Simulation summary

Compound	Space group	System	Method	Result	measured
RbCuFCl2	I4/mcm	(100) surface, 14.6 Å film	r²SCAN+D4	surface energy σ 0.31 J/m^2	-
tin telluride SnTe	#62	isolated sheet, 1-layer slab	r2SCAN	EA 3.25 eV	SnTe (cubic, Fm-3m): electron affinity 4.5 eV (298 K)
Ga$_3$In$_2$P$_3$S$_3$	#6	neutral missing P atom (VP) (next to 4 Ga), 33 atoms per supercell	PBEsol	calculated gap between the highest occupied and lowest unoccupied levels 0.000 eV	-
V2Pt3	I4/mmm	(110) surface, 7.6 Å film	r²SCAN+SOC	mean density of states in a window of roughly ±0.2 eV centred on E$_F$ 1.106 states/eV per atom	-